At the r2SCAN+U+rVV10 level, CuGa(CO₃)₂ in C2, no. 5 shows a ΔHf of -1.39 eV atom⁻¹.
At the HSE level, YMn₂CmO₃Se₂ in C222, no. 21 shows a mean AM spin splitting at the HSE06 level of 0.079 eV.
According to r²SCAN, Ba₂Sn₂Te in R3̄m, no. 166 has a cell volume per atom of 38.8 Å³ per atom.
According to r²SCAN, SrRhAl in P-6m2 has a crystal density of 4.96 g cm⁻³, a signed distance to the hull of all other phases (positive above) of 246 meV per atom, a cohesive energy (E_coh) of 4.14 eV atom⁻¹ and a density of states at the Fermi energy of 0.46 per eV per atom.
At the r²SCAN level, BeCN₂ in I4̄m2, no. 119 shows a magnetic moment of 0.00 Bohr magnetons per atom.
At the r²SCAN level, LaTiAg₆ in P3m1, no. 156 shows a calculated band gap Eg of 0.00 eV.
According to r²SCAN, W₆B in Cmcm, no. 63 has a signed distance to the hull of all other phases (positive above) of 12 meV per atom and a density of states at the Fermi energy of 0.38 per eV per atom.
At the r2SCAN+U level, GaAlV4O8 in I-4m2 shows a magnetic moment of 0.00 Bohr magnetons per atom.
According to r²SCAN, La8Fe4Ti4GeAsP2N12 in Pmm2 has a bulk modulus K of 113 GPa.
At the HSE level, K2PtCl6-type K₂SiH₆ shows a calculated band gap Eg of 3.11 eV.
According to r²SCAN, In2IrO6 in P312 has a maximum local magnetic moment of 1.04 μB, a volume magnetization μ0M of 0.00 T and an energy by which FM order is favored over the best competing order of -91.9 meV per magnetic atom.
At the r²SCAN level, TiCrB₂ in Pmc2₁, no. 26 shows a calculated band gap Eg of 0.00 eV.